Simulation summary

An In atom (bonded to 5 O at 2.10 to 2.20 Å) in amorphous form of InGaZnO$_{4}$ (defect-free, quenched sample 2) was studied in r²SCAN with semicore states (remark: such values missed their lab check, which had only other elements; a learned potential made the glass), where its ¹¹⁵In quadrupole coupling C_Q (eQV_zz/h) equals 216 MHz.
Hf on Cu's site at the 1/2⟨110⟩ 60° dislocation in Cu (Fm-3m) (Burgers vector 1/2⟨110⟩, line along ⟨110⟩, glide plane (111), one defect per 7.6 Å of line) was studied in r²SCAN on PBEsol geometries (remark: this method missed its lab check), where its dislocation binding energy E$_{b}$ (E$_{b}$ > 0 means attraction) equals 0.49 eV.
Within r²SCAN, 3C-SiC (F-43m) containing 1.5×10²¹ cm⁻³ of substitutional Ge_Si (3.12% of the Si sublattice) (periodic array of neutral dopants, at the undoped r2SCAN lattice) (remark: not checked against measurements) is found to have an average linear lattice strain if the cell were allowed to relax of 0.155 %, a lattice strain Δa/a$_{0}$ normalised by the number of dopant atoms per unit volume of 1.02 Å^3 and a computed bandgap shift caused solely by the dopants' lattice strain of 0.003 eV.
the dissociative attachment process e + AlH$_{3}$(AsH$_{3}$) → H⁻ + AlH$_{2}$(AsH$_{3}$) in the gas phase was studied in r²SCAN-D4//ωB97X-D3(BJ) (remark: not checked against measurements), where its thermodynamic threshold energy at 0 K equals 2.71 eV.